{"formula": "GaAs", "case": "Fe_i defect, +1 charge state with 3 unpaired e⁻", "xc": "DFT-PBEsol", "Fe–Ga distance to the 2 nearest Ga neighbors [Å]": 2.55, "Fe–Ga distance (3rd nearest Ga atom) [Å]": 2.56, "d(Fe–Ga) for the 4th nearest Ga atom [Å]": 2.58, "Fe–As distance to the 2 nearest As neighbors [Å]": 2.73, "Fe–As distance (3rd nearest As atom) [Å]": 2.75, "Fe–As distance (4th to 6th nearest As atoms) [Å]": 2.93}
{"formula": "gas-phase reaction [ZnMe(OtBu)]2 → 2 ZnMe(OtBu)", "xc": "PBE0-D3(BJ)", "remark": "not checked against measurements", "dissociation enthalpy (T = 298 K) [kJ/mol]": 154.4, "entropy change of the reaction at 298 K and 1 bar [J/(mol K)]": 192}
{"formula": "amorphous phase of LaAlO3", "case": "reaction La-O + NH3 → La-NH2 + H-O of one molecule with one La-O bond, at one 2.79 Å bond picked for a low transition state, with the attacked La bonded to 6 O, and the leaving O to 4 La at angles of 87°, 127° and 130° to the bond, at the transition state", "xc": "r2SCAN+rVV10", "remark": "a learned potential made the glass; other bonds change too; the attacked bond doesn't fully break", "partial-Hessian imaginary frequency (remaining host atoms fixed) [cm^-1]": 393, "La–O distance (attacked atom to leaving atom) [Å]": 2.92, "internuclear distance r between the attacked lanthanum and the nitrogen of the attacking molecule [Å]": 2.95, "distance between the N of the molecule and the transferred H [Å]": 1.33, "distance d(O–H) between the leaving and transferred atoms [Å]": 1.16}
{"formula": "the reaction MoCp2Cl2* + Al* → MoCp2Cl* + AlCl* on Mo(110)", "xc": "rev-vdW-DF2", "remark": "this method missed its lab check; further bonds break past the saddle", "activation barrier from reactants adsorbed at infinite separation [eV]": 0.11}